DFT results

Task: estimate the r2SCAN+rVV10 result for silver tin telluride (Ag4Sn3Te8) (R-3m, rhombohedral).
Answer: free-carrier plasma energy without interband screening 2.25 eV, lowest unscreened intraband plasma energy over electric-field directions 1.97 eV, lowest plasmon excitation energy 14.20 eV, opaque-surface solar absorptance α_sol 63 %, visible light transmission (VLT) through a 10 nm film 46 % and spectral width of the hyperbolic regime 0.00 eV

Task: estimate the DFT-r2SCAN result for CrNi6Cu (P4/mmm).
Answer: free-carrier plasma energy without interband screening 3.87 eV, lowest unscreened intraband plasma energy over electric-field directions 2.58 eV, lowest plasmon excitation energy 11.37 eV, plasmonic quality factor −ε1/ε2 at 633 nm 0.61, opaque-surface solar absorptance α_sol 29 % and visible light transmission (VLT) through a 10 nm film 16 %